Calculated properties

According to PBEsol, SnSiC2 (P-4m2) has a total (electronic + ionic) dielectric constant of 12.3. According to PBE, rock salt ZnO (Fm-3m) (-2% equibiaxial strain in (111)) has a total (electronic + ionic) dielectric constant of 25.8. Experimentally, unstrained ZnO (P63mc) has a static permittivity of 9.26.